According to r²SCAN, antiperovskite Mn3ZnN (space group Pm-3m) has a L* (CIELAB colour) of 75, a CIELAB a* of 1, a CIE 1976 b* coordinate of 4 and a C* (CIELAB color) of 5.